Calculated properties

formula & system & theory & remark & result \\
\hline
HfO$_2$:Si (non-polar orthorhombic, Pbcn) with Si at 3.12% of cation sites and 3.12% uncompensated vacancies on the O sites & fully relaxed Hf$_{31}$SiO$_{62}$ supercell, one special quasi-random structure & r2SCAN+rVV10 & - & mean Bader charge of Si 1.01 e; mean Bader charge of Hf 2.71 e; mean Bader charge of O -1.37 e \\
Si-doped t-Hf$_{0.5}$Zr$_{0.5}$O$_2$ (P42/nmc, 6.25% Si on cation sites) & in-plane lattice fixed to the polar phase's (001) plane at 0% biaxial strain, most stable orientation of this phase, one Hf$_{15}$Zr$_{15}$Si$_2$O$_{64}$ special quasirandom structure & r2SCAN+rVV10 & the tetragonal cell is distorted, and is tetragonal only on average & mean Bader charge of Si 3.31 e; mean Bader charge of Hf 2.73 e; mean Bader charge of Zr 2.69 e; mean Bader charge of O -1.38 e \\
Si-substituted Pbca ZrO$_2$ (antipolar orthorhombic), Si/(all cations) = 6.25% & in-plane lattice fixed to the polar phase's (111) plane at 0% biaxial strain, most stable orientation of this phase, one Zr$_{30}$Si$_2$O$_{64}$ special quasirandom structure & r2SCAN+rVV10 & - & mean Bader charge of Si 3.27 e; mean Bader charge of Zr 2.69 e; mean Bader charge of O -1.36 e \\
antipolar orthorhombic (Pbca) Hf0.5Zr0.5O2 with Si on 6.25% of the cation sites and uncompensated vacancies on 3.12% of the O sites & stress-free, one quasi-random Hf15Zr15Si2O62 cell & r2SCAN+rVV10 & - & mean Bader charge of Si 2.55 e; mean Bader charge of Hf 2.73 e; mean Bader charge of Zr 2.60 e; mean Bader charge of O -1.37 e \\
antipolar orthorhombic HfO$_2$ (space group Pbca) in which silicon substitutes for 12.5% of the cations by filling consecutive cation layers one at a time (layers normal to b of the polar phase) & Hf$_{28}$Si$_4$O$_{64}$ supercell, cell shape and volume relaxed to zero stress & r2SCAN+rVV10 & - & mean Bader charge of Si 3.29 e; mean Bader charge of Hf 2.73 e; mean Bader charge of O -1.40 e \\